First-principles data

With r2SCAN meta-GGA, we obtain for CaPdO3 (space group P63mc) a ΔH_f of -1.51 eV per atom. With DFT-LDA, we obtain for lanthanum yttriate (space group #164) a calculated band gap of 3.87 eV. With DFT (PBEsol), we obtain for Ca₂PdCuP₂ (space group #187) a mean atomic volume of 18.7 Å^3/atom. Calculations on LuNi2B2C (space group I4/mmm) (+1% uniaxial strain along [001]) with HSE06 hybrid DFT yield a density of electronic states g(E) within roughly 0.2 eV on either side of the Fermi level of 0.409 states/eV per atom, an energy relative to the unstrained structure of 0.492 meV/atom and a uniaxial stress σ (positive in tension) of 1.984 GPa. With RS-DDH+SOC, we obtain for Cs₃RbSe₂ (space group #115) (on the lattice of Cs3RbTe2) a calculated band gap of 3.22 eV. Calculations on Ca3P2O8 (space group C2/m) with HSE06 hybrid DFT yield a calculated direct band gap of 7.491 eV. With HSE06 hybrid DFT, we obtain for Cu₈SeO₃ (space group #216) (remark: doubtful: the cell and its end members may not have kept one structure) a mixing energy relative to Cu₂O and Cu₂Se in the Pn3̄m structure of 98.10 meV/atom. Calculations on MgHfIrGa (space group #216) with HSE06 hybrid DFT yield a cell length a of 4.505 Å, a unit-cell parameter c of 6.372 Å, a density ρ of 11.93 g/cc, an average nearest-neighbor distance ⟨d_NN⟩ of 2.759 Å and an avg. distance from Ga to its 8 NNs of 2.759 Å. With DFT (PBEsol), we obtain for Y₂GaC (space group #166) a mean atomic volume of 20.5 Å^3/atom. With SevenNet-l3i5 (machine-learned potential), we obtain for NaLiZnTe₂ (space group #156) a lowest zone-center optical phonon frequency (negative if imaginary) of 48.30 cm-1. Calculations on BaMn2Sn2 (space group I4/mmm) (+1.5% shear strain between [100] and [001]) with DFT (PBEsol) yield a net magnetic moment μ of 0.00 μB per atom. With MACE-MPA-0 (machine-learned potential), we obtain for In₂Ga₂Al₂Sb₅As (space group #1) a longitudinal sound speed in the polycrystalline material of 3.932 km s⁻¹, an isotropic aggregate V_S of 2.123 km s⁻¹ and a Debye temperature from elastic constants of 225.7 K. With DFT-LDA, we obtain for caesium orthovanadate (space group #44) a ΔH_f of -2.40 eV per atom. Calculations on dititanium nitride (space group #166) with PET-OMat-S (machine-learned potential) (remark: doubtful: the cell is unstable against strain in DFT) yield a single-crystal elastic constant C11 of 297.9 GPa, a single-crystal elastic constant C12 of 84.61 GPa, a single-crystal elastic constant C13 of 72.84 GPa, a single-crystal elastic constant C33 of 283.2 GPa and a single-crystal elastic constant C44 of 8.43 GPa. Calculations on BaGa2O4 (space group P6322) with r2SCAN meta-GGA yield a ΔH_f of -2.43 eV per atom. With DFT-LDA, we obtain for Mg4Se3Te (space group Cm) (-1% uniaxial strain along [010]) an energy relative to the unstrained structure of 0.348 meV/atom and a uniaxial stress σ (positive in tension) of -0.404 GPa. With r2SCAN meta-GGA, we obtain for MgLaAg₂ (space group #225) a density of electronic states g(E) within roughly 0.2 eV on either side of the Fermi level of 0.903 states/eV per atom, an average Fermi velocity of 4.201 10⁵ m/s, a direction-averaged Drude plasma frequency of 4.877 eV and a mean ρ_0 × λ over crystal directions of 9.502 10⁻¹⁶ Ω m². Calculations on SrCdC₂N₄ (space group #166) (1 + 1 superlattice) with PET-OMat-S (machine-learned potential) yield a bulk modulus of 67 GPa. With PET-OMat-S (machine-learned potential), we obtain for Ta2WTi (space group Fm-3m) (remark: without LO-TO splitting) a top zone-centre optical mode of 216 cm-1. Calculations on Co₂NbSi₂ (space group #139) with DFT-LDA (remark: without LO-TO splitting) yield a top zone-centre optical mode of 581 cm-1. With BEEF-vdW, we obtain for iron monostannide (space group #65) a density of electronic states g(E) within roughly 0.4 eV on either side of the Fermi level of 0.796 states/eV per atom, a spin polarization near the Fermi level of -27.30 % and a largest local magnetic moment (spin contribution) of 2.138 Bohr magnetons. As measured, FeSn (P6/mmm) has an ordered moment of 1.55 μB (for Fe, 4.2 K). With DFT (PBEsol), we obtain for Cd2Ag3 (space group Immm) (remark: without LO-TO splitting) a top zone-centre optical mode of 151 cm-1. With DFT (PBEsol), we obtain for Ta₂Ru₃In (space group #123) a bulk modulus of 230 GPa. Calculations on Sc₂Pd₂LiAu (space group #38) with r2SCAN meta-GGA yield a density of electronic states g(E) within roughly 0.2 eV on either side of the Fermi level of 0.623 states/eV per atom.